We ran r2SCAN meta-GGA on the (211) surface of ringwoodite (magnesium orthosilicate) and found that its γ_surf is 1.75 J/m2. When Hf4BN3 (#221) is calculated with a learned potential, Reuss's bound at 300 K, on a structure that the potential relaxed and DFT didn't, the KR (300 K, MLIP) is 247.9 GPa. When BiZr5 (#11) (no spin) is calculated with r2SCAN meta-GGA, the E_form is -0.16 eV per atom. We ran r2SCAN meta-GGA on NbBO4 (I41/amd) and found that its theoretical E_gap is 3.10 eV. When CaFe2O4-type V2CaO4 is calculated with PBEsol+DMFT at 600 K, the fractional character of one magnetic ion type at the poorer band-gap edge from DMFT is 88 %. We ran r2SCAN+rVV10 on the (100) surface of cubic sodium tetraselenophosphate and found that its γ_surf is 0.39 J/m2. We ran r2SCAN meta-GGA on CuLa (#62) and found that its V/N is 24.6 Å³/atom. When AlSrSiN3 (#4) is calculated with HSE06 hybrid DFT, the E_form is -1.33 eV per atom. When the (110) surface of Pt3Fe3Ti2 (#47) is calculated with r2SCAN meta-GGA, the γ_surf is 2.30 J/m2. We ran r2SCAN+U on Fe7Li4O12 (#12) and found that its stabilisation energy of the lowest-energy order found (collinear or non-collinear) with respect to the candidate's own magnetic order is 2.3 meV per magnetic atom, its non-collinear energy gain ΔE at fixed cell and atomic positions is 2.2 meV per magnetic atom, its spin-spin angle θij of the nearest noncollinear pair is 75 degrees, its energy lowering from the most stable collinear to a non-collinear spin structure is 2.3 meV per magnetic atom, its energy lowering from the most stable planar or collinear to a non-coplanar spin structure is 0.0 meV per magnetic atom and its EFM − E_min (minimum over collinear and non-collinear orders) is 42 meV per magnetic atom. We ran r2SCAN+U on CuV3O8 (P-1) and found that its E(lowest collinear) − E(spin spiral) is 0.0 meV per magnetic atom, its relative reduction in the energy cost of a spin twist due to competing magnetic couplings is 5 %, its deviation from collinearity of the nearest mutually rotated spins in the spin spiral is 0.00 degrees and its twist rate of the spin spiral is 0 ° per nm. We ran r2SCAN meta-GGA on CdBi2O5 (#61) and found that its modulus of rigidity (G) is 38 GPa and its Young's modulus is 100 GPa. We ran HSE06 hybrid DFT on gamma-triphosphorus pentanitride and found that its theoretical min. direct gap is 4.82 eV. We ran r2SCAN meta-GGA on La3Tl (Pm-3m) (remark: the magnetic order is undecided) and found that its total magnetic moment per atom is 0.27 Bohr magnetons per atom. When GaFe15Ge4 (#166) is calculated with r2SCAN meta-GGA (remark: the crystal is unstable), the negative of the reaction energy (−ΔEr) with solid S is 2.447 eV per S atom. We ran r2SCAN+U on Mn2BaO4 (#60) and found that its theoretical E_gap is 2.55 eV.